Calculated properties

We ran r2SCAN+U+rVV10 on Rb₂KCu₂Cl₇ (I4/mmm, #139) and found that its net magnetization is 0.0 μ_B/atom.
We ran DFT (r2SCAN) on MgCrVS₄ (Imma, #74) and found that its net magnetization is 0.7 μ_B/atom.